Calculated properties

| Crystal | Symmetry | System | Functional | Remark | Segregation energy from the bulk (charge state -1) to the dislocation core (charge state +1), Fermi level at mid-gap, sign chosen so that positive means attraction [eV] | Segregation energy to the dislocation for charge state +1, sign chosen so that positive means attraction [eV] | Segregation energy to the dislocation for charge state 0, sign chosen so that positive means attraction [eV] | Segregation energy to the dislocation for charge state -1, sign chosen so that positive means attraction [eV] |
|---|---|---|---|---|---|---|---|---|
| cubic SiC | F-43m, #216 | B replacing Si at a full screw dislocation, Burgers vector 1/2⟨110⟩, line along ⟨110⟩, core structure: glide set, reconstructed with a double period, one defect per 12.3 Å of line | HSE06 on r2SCAN geometries | the same calculation in r2SCAN missed its lab check in Si | 1.64 | 3.66 | 1.86 | 0.38 |